Simulation summary

formula  case  theory  remark  position of the +1/-1 charge transition level relative to the valence-band maximum of 4H-SiC [eV]
Ti on Si's site with added H near the interface of nitrided SiO2 on the polar faces of 4H-SiC  d = 3.1 Å into 4H-SiC, interface 1, 4H-SiC (0001) (Si face)/nitrided SiO2  DFT (r2SCAN)  one site in one model; its depth differs with its charge; not checked against measurements  1.00